Calculated properties

Within GGA-PBE, rhombohedral Li4In2PbSn (space group R-3m, rhombohedral) (with the lattice vectors of Li4Cd2PbSn) is found to have a near-Fermi-level density of states (DOS, window half-width ≈ 0.2 eV) of 0.313 states/eV per atom.
Within LDA, hexagonal Li3As (space group P6/mmm, hexagonal) (remark: without LO-TO splitting) is found to have a top zone-centre optical mode of 513 cm-1.
cubic LuIn3 (space group Pm-3m, cubic) was studied in PET-OMAD-S (machine-learned potential), where its E_f equals -0.37 eV per atom.
tetragonal Rb2BrI (space group P4/mmm, tetragonal) was studied in BLYP, where its E_f equals -1.93 eV per atom.
rhombohedral Zr3PtS8 (space group R-3m, rhombohedral) was studied in HSE06@PBE, where its computed direct band gap equals 1.635 eV.
La5AgPb3 (space group P63/mcm) (+0.8% biaxial strain in the (10-10) plane) was studied in r²SCAN, where its computed Eg equals 0.00 eV.
Within GGA-PBE, rhombohedral Pb2ZrTiO6 (space group R3m, rhombohedral) ((0001)-plane biaxial strain: +1%, cell clamped out of plane) (remark: doubtful) is found to have an electron effective mass of 1.49 m_0.
Within GGA-PBE, orthorhombic Ta2O5 (space group Cmmm, orthorhombic) (uniaxially strained by +0.8% along [100]) (remark: doubtful) is found to have an electron effective mass of 0.42 m_0.
Within GGA-PBE, orthorhombic VMo4 (space group Fmmm, orthorhombic) (uniaxially strained by -4.5% along [100]) is found to have a cell volume per atom of 15.0 A^3/atom.
GeTiO3 (space group P4mm) was studied in GGA-PBE, where its cell volume per atom equals 13.3 A^3/atom.
Within PET-OMAD-S (machine-learned potential), monoclinic Pd2GeSi (space group P2_1, monoclinic) ((100)-plane biaxial strain: +3%, cell clamped out of plane) is found to have a strain-induced change in total energy of 23.54 meV atom⁻¹ and an average in-plane normal stress (+ tensile, − compressive) of 7.750 GPa.
Li6CSe (space group P-6m2) was studied in MACE-MPA-0 (machine-learned potential) (remark: without LO-TO splitting), where its top zone-centre optical mode equals 524 cm-1.